Computed values

Calculations on Sr2InBi5 [I4/mmm] (started as I4/mmm) with rVV10 yield a computed band gap of 0.00 eV. With HSE06 hybrid DFT, we obtain for MgZnMo2N4 [P-3m1] (-2.4% uniaxial strain along [0001]) a computed band gap of 1.19 eV. Calculations on Ti2Fe3Al [P4/mmm] (uniaxial ε_[001] = +3%, ε⊥ = 0) with WC yield a computed band gap of 0.00 eV. With r2SCAN meta-GGA, we obtain for Cs3NbO2S2 [Imm2] a computed band gap of 3.52 eV. With LC-ωPBE, we obtain for CsGeO6I [P312] a computed band gap of 10.13 eV. Calculations on SnSi4 [Imm2] with HSE06 hybrid DFT yield a computed band gap of 0.60 eV. Calculations on UAs2O6 [P-3m1] with DD-RSH-CAM yield a computed band gap of 3.12 eV. With OFR2, we obtain for Zr3NbMg2C2 [P-3m1] (ordering with P3m1 symmetry, 0% of pairs unlike) a computed band gap of 0.00 eV.